First-principles data

At the ωB97X-D3(BJ) level, gaseous ScCp3⁻ (doublet, anion of: tris(cyclopentadienyl)scandium) shows a zero-point energy of 6.836 eV.